{"formula": "CuNi4FeS8", "sg": "F-43m", "case": "+2% uniaxial strain along [111]", "xc": "GGA-PBEsol", "density of states within about 0.4 eV of the Fermi energy [states/eV per atom]": 0.587, "E(ε) − E(0) [meV atom⁻¹]": 2.066, "uniaxial stress (tension positive) [GPa]": 2.278}
{"formula": "tin molybdenum sulfide (SnMoS4)", "sg": "P2_1/m, No. 11", "xc": "vdW-DF-C09", "density of states within about 0.4 eV of the Fermi energy [states/eV per atom]": 0.265}
{"formula": "Ti2Mo2SeTe7", "sg": "P3m1, No. 156", "case": "biaxial ε∥ = -2.4%, (0001) plane", "xc": "rSCAN", "density of states within about 0.4 eV of the Fermi energy [states/eV per atom]": 0.446}
{"formula": "Ta5NbC2N4", "sg": "Cm, No. 8", "xc": "GGA-PBE", "density of states within about 0.4 eV of the Fermi energy [states/eV per atom]": 0.231}
{"formula": "platinum nickel lead silicide (PtNi3PbSi)", "sg": "P3m1, No. 156", "case": "in the unit cell of PtNi3GeSi", "xc": "GGA-PBEsol", "density of states within about 0.4 eV of the Fermi energy [states/eV per atom]": 0.485}
{"formula": "SnGeSi4As8", "sg": "Pm", "xc": "r2SCAN+rVV10", "density of states within about 0.4 eV of the Fermi energy [states/eV per atom]": 0.243}
{"formula": "tantalum germanide (Ta5Ge3)", "sg": "I4/mcm, No. 140", "case": "biaxial ε∥ = +3.6%, (001) plane", "xc": "GGA-PBE", "density of states within about 0.4 eV of the Fermi energy [states/eV per atom]": 0.409}
{"formula": "Si8CGe7", "sg": "Amm2, No. 38", "case": "uniaxial strain ε = -2% along [100]", "xc": "GGA-PBE", "density of states within about 0.4 eV of the Fermi energy [states/eV per atom]": 0.060}
{"formula": "tin tungsten molybdenum sulfide (Sn2WMoS8)", "sg": "Pmm2, No. 25", "case": "biaxial ε∥ = -3%, (100) plane", "xc": "rev-vdW-DF2", "density of states within about 0.4 eV of the Fermi energy [states/eV per atom]": 0.354}
{"formula": "Ti2Ta2NbVC6", "sg": "Amm2, No. 38", "case": "uniaxial strain ε = -4.5% along [001]", "xc": "optB88-vdW", "density of states within about 0.4 eV of the Fermi energy [states/eV per atom]": 0.395}
{"formula": "copper manganese antimonide (CuMnSb)", "sg": "I-4m2, No. 119", "xc": "GGA-PBE", "remark": "doubtful: the average over energy may be far from the value at the Fermi level itself, and can even change the other way", "density of states within about 0.4 eV of the Fermi energy [states/eV per atom]": 0.368}
{"formula": "tungsten molybdenum nitride (WMoN2)", "sg": "C2/m, No. 12", "case": "+2.4% strain along [010], no Poisson relaxation", "xc": "GGA-PBE", "density of states within about 0.4 eV of the Fermi energy [states/eV per atom]": 0.457}
{"formula": "HfZrMn4", "sg": "P63mc", "case": "no spin", "xc": "GGA-PBE", "density of states within about 0.4 eV of the Fermi energy [states/eV per atom]": 1.383, "total energy relative to the ferromagnetically initialized calculation [meV per Mn atom]": 12.23}
{"formula": "W2SeO9", "sg": "P4/mmm", "case": "at 3 GPa", "xc": "PW91", "remark": "doubtful", "density of states within about 0.4 eV of the Fermi energy [states/eV per atom]": 0.294}
{"formula": "intermetallic Pt3Au2CuSn6", "sg": "P-3m1, No. 164", "xc": "PW91", "density of states within about 0.4 eV of the Fermi energy [states/eV per atom]": 0.437}
{"formula": "hafnium titanium tantalum nitride (Hf2Ti3TaN6)", "sg": "Cm, No. 8", "xc": "GGA-PBE", "density of states within about 0.4 eV of the Fermi energy [states/eV per atom]": 0.371}
{"formula": "α-argentic fluoride", "case": "uniaxial strain ε = -1% along [100]", "xc": "DFT-LDA", "density of states within about 0.4 eV of the Fermi energy [states/eV per atom]": 0.595}
{"formula": "Nb2Mo2S3Se5", "sg": "P3m1", "xc": "DFT-LDA", "remark": "doubtful", "density of states within about 0.4 eV of the Fermi energy [states/eV per atom]": 0.381}
{"formula": "hafnium zirconium nitride (HfZr5N6)", "sg": "C2/m, No. 12", "xc": "r2SCAN meta-GGA", "density of states within about 0.4 eV of the Fermi energy [states/eV per atom]": 0.319}
{"formula": "Ge6Si5C", "sg": "P3m1, No. 156", "xc": "GFN1-xTB (tight binding)", "density of states within about 0.4 eV of the Fermi energy [states/eV per atom]": 0.091}
{"formula": "IrNiCuAl3", "sg": "Cmcm", "xc": "WC", "density of states within about 0.4 eV of the Fermi energy [states/eV per atom]": 0.408}
{"formula": "AsVSe2Te2", "sg": "P2/m", "case": "on the lattice of SbVSe2Te2", "xc": "PBE+D3(BJ)", "density of states within about 0.4 eV of the Fermi energy [states/eV per atom]": 0.516, "maximum site-projected spin moment [μB]": 1.094}
{"formula": "intermetallic PdNi", "sg": "Imma, No. 74", "xc": "GGA-PBEsol", "density of states within about 0.4 eV of the Fermi energy [states/eV per atom]": 1.482, "spin polarisation of the electronic states near the Fermi level [%]": -58.91, "maximum site-projected spin moment [μB]": 0.835, "configurational energy (R-3m ordering taken as zero) [meV atom⁻¹]": -9.877}
{"formula": "sodium lithium nickel oxide (Na2LiNi3O6)", "sg": "P-1, No. 2", "case": "biaxial ε∥ = -4.5%, (010) plane", "xc": "GGA-PBEsol", "density of states within about 0.4 eV of the Fermi energy [states/eV per atom]": 0.391, "spin polarisation of the electronic states near the Fermi level [%]": 81.89, "maximum site-projected spin moment [μB]": 0.773, "E(ε) − E(0) [meV atom⁻¹]": 28.33, "mean in-plane normal stress in the tension-positive convention [GPa]": -11.50}
{"formula": "TiV3O8", "sg": "Pmmm", "xc": "r2SCAN meta-GGA", "density of states within about 0.4 eV of the Fermi energy [states/eV per atom]": 0.420, "spin polarisation of the electronic states near the Fermi level [%]": 99.41, "maximum site-projected spin moment [μB]": 1.140}
{"formula": "NbSiC2", "sg": "P6_3mc, No. 186", "case": "P3m1-ordered, unlike-pair fraction 50%", "xc": "GGA-PBE", "density of states within about 0.4 eV of the Fermi energy [states/eV per atom]": 0.407}
{"formula": "lutetium barium copper oxide (LuBa2Cu3O6)", "sg": "P4/mmm, No. 123", "case": "biaxial ε∥ = +2%, (110) plane", "xc": "r2SCAN+D4", "density of states within about 0.4 eV of the Fermi energy [states/eV per atom]": 0.385, "E(ε) − E(0) [meV atom⁻¹]": 7.055, "mean in-plane normal stress in the tension-positive convention [GPa]": 3.641}
{"formula": "Ge2C", "sg": "P3m1, No. 156", "case": "in the unit cell of Si2C", "xc": "DFT-LDA", "density of states within about 0.4 eV of the Fermi energy [states/eV per atom]": 0.129}
{"formula": "TaWSe4", "sg": "Pmmn", "case": "+2% uniaxial strain along [001], other dimensions held", "xc": "PBE+D3(BJ)", "remark": "doubtful", "density of states within about 0.4 eV of the Fermi energy [states/eV per atom]": 0.455}
{"formula": "Ti8CN7", "sg": "Cmmm", "case": "+3% biaxial strain in the (001) plane, other dimensions held", "xc": "GGA-PBE", "density of states within about 0.4 eV of the Fermi energy [states/eV per atom]": 0.439, "E(ε) − E(0) [meV atom⁻¹]": 33.37, "mean in-plane normal stress in the tension-positive convention [GPa]": 17.17}
{"formula": "MoRe3S4Te4", "sg": "R3m, No. 160", "case": "biaxial ε∥ = +1.5%, (0001) plane", "xc": "LDA+SOC", "density of states within about 0.4 eV of the Fermi energy [states/eV per atom]": 0.262}
{"formula": "zirconium platinum selenide (ZrPt3Se8)", "sg": "P2/m, No. 10", "case": "4 GPa", "xc": "GGA-PBE", "density of states within about 0.4 eV of the Fermi energy [states/eV per atom]": 0.287}